Computed values

Ag2SnTeI2 (space group R3m) by r2SCAN → volumetric mass density 5.70 g cm⁻³, energy above the convex hull of competing phases 48 meV/atom, cohesive energy (E_coh) 2.57 eV atom⁻¹
Mg3SbI3 (space group Pm-3m) by r²SCAN+rVV10 → electron DOS mass 0.35 m0, lightest principal electron mass 0.23 m0, electron effective mass in the heaviest direction 0.23 m0, splitting between the lowest and next conduction bands at the conduction band minimum 0.00 eV, hole density-of-states effective mass 1.24 m0, m_h* along the lightest direction 0.58 m0